Computed values

Crystal & Case & Theory & Remark & Result \\
\hline
tetragonal (P4mm) BaTiO₃(001) sandwiched between RuO₂-terminated SrRuO₃(001) electrodes under short-circuit conditions & 17 cation planes thick, ending in BaO, cubic perovskite SrRuO3 strained to fit the film, abrupt single-domain model, with Pb in place of all the outermost cations at its top interface, polarized toward the top interface, at the interface that the polarization points toward & r²SCAN+rVV10 & not checked against measurements & areal density of contacts from the film's O to the electrode's Ru 6.4 per nm²; shortest length of contacts from the film's O to the electrode's Ru 2.00 Å; mean length of contacts from the film's O to the electrode's Ru 2.00 Å; areal density of contacts from the film's Pb to the electrode's Ru 25.4 per nm²; shortest length of contacts from the film's Pb to the electrode's Ru 3.40 Å; mean length of contacts from the film's Pb to the electrode's Ru 3.40 Å \\
a shorted capacitor of polar (Pca21) Hf0.5Zr0.5O2 (111) between Ru(0001) electrodes & 6 cation planes thick, ordered alloy, hcp Ru strained to fit the film, abrupt single-domain model, polarization counted from cubic fluorite, with Al in place of all the outermost cations and 1/2 O removed for each outermost cation at its top interface, polarized toward the top interface, at the interface that the polarization points away from & r²SCAN+rVV10 & not checked against measurements & areal density of contacts from the film's O to the electrode's Ru 11.0 per nm²; shortest length of contacts from the film's O to the electrode's Ru 1.98 Å; mean length of contacts from the film's O to the electrode's Ru 2.19 Å; areal density of contacts from the film's Zr to the electrode's Ru 17.7 per nm²; shortest length of contacts from the film's Zr to the electrode's Ru 2.96 Å; mean length of contacts from the film's Zr to the electrode's Ru 3.43 Å \\
tetragonal (P4mm) PbTiO₃(001) sandwiched between RuO₂-terminated SrRuO₃(001) electrodes under short-circuit conditions & 17 cation planes thick, ending in PbO, cubic perovskite SrRuO3 strained to fit the film, abrupt single-domain model, with Ba in place of all the outermost cations at its top interface, polarized away from the top interface, at the interface that the polarization points away from & r²SCAN+rVV10 & not checked against measurements & areal density of contacts from the film's O to the electrode's Ru 6.6 per nm²; shortest length of contacts from the film's O to the electrode's Ru 1.94 Å; mean length of contacts from the film's O to the electrode's Ru 1.94 Å; areal density of contacts from the film's Ba to the electrode's O 26.6 per nm²; shortest length of contacts from the film's Ba to the electrode's O 3.00 Å; mean length of contacts from the film's Ba to the electrode's O 3.00 Å \\